Calculations on the reaction Ru(C6H6)(chd·H)* + H2 → RuH(C6H6)* + chd·H2 on methylated amorphous SiO2 (a model of SiOCH), with 2.8 Si-CH3 and 1.4 OH per nm², carrying the product of O-H* + Ru(C6H6)(chd) → O-Ru(C6H6)(chd·H)* (1.45 nm² supercell) with r2SCAN+rVV10 (remark: not checked against measurements; a lower path may exist; an unconfirmed saddle; one patch of a glass that a learned potential made; the saddle may be that of another motion; the slab may have a lower form) yield an activation energy from the adsorbed state of 1.43 eV and a saddle-point energy relative to the isolated reactants of 1.36 eV.

With HSE06 on r2SCAN geometries, we obtain for an O atom (bonded to 3 In and 2 Zn; to 3 In and 1 Zn without the defect; 3.17 Å from the defect) at an O vacancy holding one H (charge -1; as H on metal; the missing O was bonded to 1 In and 2 Zn; nearest metals Zn at 1.9 Å, Zn at 1.9 Å, In at 2.5 Å, Zn at 3.0 Å and Ga at 3.1 Å) in amorphous oxide with a metal composition of In:Ga:Zn = 1:1:4 (remark: such values missed their lab check; a learned potential made the glass; metals trap two of the electrons, and in HSE06 such forms are almost never as stable as charge +1; includes a lasting rearrangement of the glass) an electric quadrupole coupling constant C_Q of the O-17 nucleus of -1.08 MHz.

With transition-state theory on r2SCAN+rVV10, we obtain for the reaction Ru(EtCp)2 → C14H17Ru* + H* (by C-H scission; Ru(EtCp)2 = bis(ethylcyclopentadienyl)ruthenium) at a full inhibitor layer of butylamine (bound by BuNH2 → C4H10N* + ½ H2; 6.1 per nm²) on pristine Cu(111) (1.48 nm² surface unit cell, gas-phase pressure of 10 Pa) (remark: not checked against measurements; a surface atom is drawn up, over an unknown barrier; an inhibitor lifts off the surface, over an unknown barrier; from a constrained structure, not a true saddle; includes a rearrangement of the surface; with estimated vibrations) an Arrhenius activation energy of the surface reaction starting from the adsorbed state at 250 °C of 3.16 eV, a log10(A / s⁻¹) for the reaction from the adsorbed state at 250 °C of 13.9, a log10 of the surface reaction rate constant relative to the adsorbed state, k in s⁻¹, T = 250 °C of -16.5 and a log10 of the reactive sticking coefficient at 250 °C of -31.9.

With HSE06 on r2SCAN geometries, we obtain for an O atom (bonded to 3 In and 1 Zn at 1.96 to 2.56 Å) in a-In-Zn-O (cation ratio In:Zn = 2:1) (pristine, quenched model 2) (remark: such values missed their lab check; a learned potential made the glass) an electric quadrupole coupling constant C_Q of the O-17 nucleus of 2.47 MHz.

Calculations on the ligand redistribution TaF5(g) + SiH(CH3)3(g) → TaHF4(g) + SiF(CH3)3(g) with transition-state theory with Eckart tunneling on ωB97M-V//ωB97X-D3(BJ) (remark: not checked against measurements) yield a base-10 logarithm of the limiting high-pressure rate constant k_∞ in cm³ molecule⁻¹ s⁻¹ at 100 °C of -20.8, a base-10 logarithm of the limiting high-pressure rate constant k_∞ in cm³ molecule⁻¹ s⁻¹ at 200 °C of -19.5, a base-10 logarithm of the limiting high-pressure rate constant k_∞ in cm³ molecule⁻¹ s⁻¹ at 300 °C of -18.6 and a base-10 logarithm of the limiting high-pressure rate constant k_∞ in cm³ molecule⁻¹ s⁻¹ at 400 °C of -18.0.

Calculations on a Si dangling bond (backed by two Ge and one Si) with added O near the interface of HfO2/SiO2 on Si0.75Ge0.25(001) strained to Si (0.6 Å into the Si0.75Ge0.25 from interface 4, the lower (001) face of Si0.75Ge0.25 against SiO2) with DFT-r2SCAN (remark: one site in one model; shallow levels aren't counted; a lower structure may be missing; the passivant also bonds to other atoms) yield a stable charge state q for E_F anywhere in the Si0.75Ge0.25 band gap of -1 e.

Calculations on the etch step H2O2(g) → H2O (near the surface, with no covalent bond to it) + O (on its neighbour Si and the site's own Si), with the surface's Si-Si (the named bond) parted (the first reaction of H2O2 near the Si-Si back bond of (*Si)2Si(OH)2; once the site has reacted with 1 H2O) on Si(100)-(2×1) slab fully H-capped at the dimers, one H per dimer atom (1.18 nm² surface cell) with transition-state theory on HSE06-D3(BJ)//r2SCAN+rVV10 with a CCSD(T) cluster correction (remark: r2SCAN+rVV10 missed its lab check on barriers; another bond may react more easily) yield a log10 of the rate per vacant site in s⁻¹ for barrier crossing from the gas phase, 1 Torr and 25 °C of -8.0, a log10 of the rate per vacant site in s⁻¹ for barrier crossing from the gas phase, 1 Torr and 250 °C of -4.1, a log10 of the rate per vacant site in s⁻¹ for barrier crossing from the gas phase, 1 Torr and 600 °C of -1.8, a lg(k/s⁻¹) at 25 °C, reactant already adsorbed of -4.8, a lg(k/s⁻¹) at 250 °C, reactant already adsorbed of 2.5 and a lg(k/s⁻¹) at 600 °C, reactant already adsorbed of 6.5.

With DFT-r2SCAN, we obtain for a substitutional P impurity at the Ge site (PGe) in zincblende Ge0.5Si0.5 (ordered structure, +1 charge state) a nearest-neighbor P–Si distance (4 Si atoms) of 2.36 angstrom and a P–Si stretching force constant for the 4 nearest Si neighbors of 5.4 eV/Å².